{"compound": "monoclinic ZrS3(001) on top of trigonal CaCd2P2(0001)", "method": "r2SCAN+rVV10 with HSE06 band edges", "Ev(film) - Ev(substrate) [eV]": -1.85, "Ec(film) - Ec(substrate) [eV]": -1.50}
{"compound": "Al with Pt in solid solution (850 K)", "method": "DFT (r2SCAN)", "grain boundary segregation free energy [eV]": -0.589, "strongest segregation energy [eV]": -0.788, "misfit volume ΔV [Å3]": -4.76}
{"compound": "Ge0.9375Si0.0625/Sn0.125Ge0.875 heterojunction (substrate: Ge(001))", "method": "HSE06+SOC", "Ec(second layer) - Ec(first layer) [eV]": -0.0833, "Ev(first layer) - Ev(second layer) [eV]": -0.294, "calculated Eg(first layer) [eV]": 0.760}
{"compound": "a-Al2O3/AlSi3 interface", "method": "DFT (r2SCAN)", "remark": "a learned potential made the glass", "vacuum work function of the separated metal slab [eV]": 4.45, "work of separation with slabs frozen at the interface geometry [J/m2]": 2.02}
{"compound": "L12 Ni3Si(110) on a spinel Mg2GeO4(110) substrate", "method": "r2SCAN+rVV10", "minimum interfacial distance [Å]": 1.90, "interface dipole potential [eV]": -0.642}
{"compound": "YLuO3/Ba0.5Sr0.5Hf0.25Ti0.75O3 on YLuO3(001)", "method": "a dielectric-dependent hybrid+SOC", "remark": "this method failed a lab check: barrier for electrons", "Ec(second layer) - Ec(first layer) [eV]": -3.17}
{"compound": "SnSe2 monolayer in contact with Ta(110)", "method": "r2SCAN+rVV10", "remark": "the sheet didn't stay whole", "unrelaxed interfacial cleavage energy [J/m2]": 6.39, "equilibrium interlayer distance deq [Å]": 1.88, "contact work function [eV]": 4.90, "change in vacuum level upon adsorption of the 2D material [eV]": 0.741}
{"compound": "Pnma Ni2Si(101) on P-6m2 WC(10-11)", "method": "r2SCAN+rVV10", "work of separation [J/m2]": 4.37, "minimum interfacial distance [Å]": 1.97, "work function of the film minus that of the substrate [eV]": 0.661}
{"compound": "cubic Ar(100) on top of cubic ScF3(100)", "method": "r2SCAN+rVV10 with HSE06 band edges", "Ev(film) - Ev(substrate) [eV]": 0.657, "Ec(film) - Ec(substrate) [eV]": 2.28}
{"compound": "bcc Mo(110)/tetragonal BaHfN2(001) contact", "method": "r2SCAN+rVV10 with HSE06 band edges", "remark": "this method failed a lab check: a barrier's change between two metals on one substrate", "n-type barrier height [eV]": 1.78, "p-type barrier height [eV]": 0.361}
{"compound": "bilayer with LaOCl on top of SbI3", "method": "HSE06 with r2SCAN's spin-orbit shift", "calculated Eg(bottom layer) [eV]": 2.42, "calculated Eg(top layer) [eV]": 5.90}
{"compound": "rock-salt MgO(100) on top of tetragonal MnO2(100)", "method": "r2SCAN+rVV10 with HSE06 band edges", "Ev(film) - Ev(substrate) [eV]": 0.758, "Ec(film) - Ec(substrate) [eV]": 5.68}
{"compound": "tetragonal BiOCl(001) on a hexagonal WSe2(0001) substrate", "method": "r2SCAN+rVV10", "work of separation [J/m2]": 0.268, "minimum interfacial distance [Å]": 3.53, "interface dipole potential [eV]": -0.00723}
{"compound": "Re(0001) on Ga2O3(0001) (corundum structure)", "method": "r2SCAN+rVV10", "remark": "this method failed a lab check: a work of adhesion's change between two substrates", "work of separation [J/m2]": 1.50, "effective work of adhesion min(W_sep, 2γ_metal) [J/m2]": 1.50, "contact angle (CA) [degrees]": 122}
{"compound": "hexagonal HfB2(10-11) on an orthorhombic RuB2(100) substrate", "method": "r2SCAN+rVV10", "work of separation [J/m2]": 3.81, "minimum interfacial distance [Å]": 1.81, "work function of the film minus that of the substrate [eV]": -0.796}
{"compound": "In0.125Ga0.875As/Al0.75Ga0.25As0.75Sb0.25 on GaAs(001)", "method": "HSE06+SOC", "Ec(second layer) - Ec(first layer) [eV]": 0.327, "Ev(first layer) - Ev(second layer) [eV]": 0.0186, "calculated Eg(first layer) [eV]": 1.09, "calculated Eg(second layer) [eV]": 1.44}
{"compound": "cubic Rb2S(111) on a CsCl-type TlCl(110) substrate, fit 2", "method": "r2SCAN+rVV10", "work of separation [J/m2]": 0.384, "minimum interfacial distance [Å]": 2.82, "interface dipole potential [eV]": -2.05}
{"compound": "BiOI monolayer in contact with Y(0001)", "method": "r2SCAN+rVV10", "remark": "the sheet didn't stay whole", "unrelaxed interfacial cleavage energy [J/m2]": 1.34, "equilibrium interlayer distance deq [Å]": 2.63, "contact work function [eV]": 3.42, "change in vacuum level upon adsorption of the 2D material [eV]": 0.702}
{"compound": "tetragonal ZnSnAs2(101) on top of monoclinic AlWO4(20-1)", "method": "r2SCAN+rVV10 with HSE06 band edges", "Ev(film) - Ev(substrate) [eV]": 1.76, "Ec(film) - Ec(substrate) [eV]": 0.0706}
{"compound": "fcc Ag(111) on an orthorhombic Cu2GeTe3(010) substrate, fit 3", "method": "r2SCAN+rVV10", "work of separation [J/m2]": 0.950, "minimum interfacial distance [Å]": 2.62, "work function of the film minus that of the substrate [eV]": -0.0822}
{"compound": "Im-3m Na(111) on R-3m Pt3Te4(0001), fit 2", "method": "r2SCAN+rVV10", "work of separation [J/m2]": 1.01, "minimum interfacial distance [Å]": 2.94, "work function of the film minus that of the substrate [eV]": -2.09}
{"compound": "bilayer with In2Se3-oct on top of GaSe", "method": "r2SCAN+rVV10", "interlayer adhesion energy [meV Å⁻²]": 12.5, "van der Waals gap [Å]": 3.50, "interface dipole energy [eV]": 0.161}
{"compound": "P42/mnm TaO2(110) on F-43m InP(110)", "method": "r2SCAN+rVV10", "minimum interfacial distance [Å]": 1.71, "interface dipole potential [eV]": -0.267}
{"compound": "Im-3m Ta(110) on Ia-3 Sc2O3(110)", "method": "r2SCAN+rVV10 with HSE06 band edges", "remark": "this method failed a lab check: a barrier's change between two metals on one substrate", "n-type barrier height [eV]": 1.32, "p-type barrier height [eV]": 4.36}
{"compound": "LaOCl on ZrNI", "method": "r2SCAN+rVV10 with HSE06 band edges", "remark": "this method failed a lab check: barrier for holes", "Ev(bottom layer) - Ev(top layer) [eV]": 2.70}
{"compound": "perovskite Ti3AlC(100) on a Heusler Co2MnSn(100) substrate", "method": "r2SCAN+rVV10", "work of separation [J/m2]": 5.98, "minimum interfacial distance [Å]": 2.46, "work function of the film minus that of the substrate [eV]": -0.585}
{"compound": "orthorhombic ScGe(010)/orthorhombic SrNb6O16(010) contact", "method": "r2SCAN+rVV10 with HSE06 band edges", "remark": "this method failed a lab check: a barrier's change between two metals on one substrate", "n-type barrier height [eV]": 0.0334, "p-type barrier height [eV]": 3.11}
{"compound": "In2 O9 Sc4", "space_group": "#165", "method": "G0W0 with the Bethe-Salpeter equation (from r2SCAN)", "calculated optical energy gap from BSE on top of G0W0 [eV]": 5.54, "lowest G₀W₀-BSE excitation energy at Q = 0 [eV]": 5.54, "calculated binding energy of the exciton associated with the optical gap [eV]": 0.31}
{"compound": "I4/mmm NbGa3(101) on P63mc CdSe(11-20)", "method": "r2SCAN+rVV10 with HSE06 band edges", "remark": "this method failed a lab check: a barrier's change between two metals on one substrate", "n-type barrier height [eV]": -0.188, "p-type barrier height [eV]": 1.65}
{"compound": "fcc Ag(110) on a monoclinic HfS3(001) substrate", "method": "r2SCAN+rVV10", "minimum interfacial distance [Å]": 2.61, "interface dipole potential [eV]": -0.624}
{"compound": "tetragonal Ni2B(211) on a rhombohedral GeSb2Te4(0001) substrate", "method": "r2SCAN+rVV10", "minimum interfacial distance [Å]": 2.45, "interface dipole potential [eV]": 0.880}
{"compound": "orthorhombic Y3GaO6(110) on top of orthorhombic TiP2S6(110)", "method": "r2SCAN+rVV10 with HSE06 band edges", "Ev(film) - Ev(substrate) [eV]": 0.518, "Ec(film) - Ec(substrate) [eV]": 3.63}